DFT results

| crystal | space group | functional | remark | formation energy [eV/atom] |
|---|---|---|---|---|
| La2Ni2Al | Immm | r2SCAN | - | -0.40 |
| TiZr₂Al | No. 139 | HSE06 | doubtful: it includes the strain energy of another functional's geometry | -0.23 |